1. AuGeTe (Pmn2₁): optB86b-vdW formation enthalpy 0.0 eV/atom